DFT results

PBEsol gives the Mn-Ag-Zn-In compound MnAgZnIn (space group P4mm) (remark: doubtful: it relaxed to a cell whose proportions differ from the given one's by over 8%) a longitudinal speed of sound in a polycrystal of 3.843 km/s, a transverse speed of sound in a polycrystal of 1.942 km/s and an elastic Debye temperature of 257.9 K.
PET-OMat-S (machine-learned potential) predicts that Li2CuAs (space group F-43m) has a longitudinal speed of sound in a polycrystal of 4.896 km/s, a transverse speed of sound in a polycrystal of 2.779 km/s and an elastic Debye temperature of 387.9 K.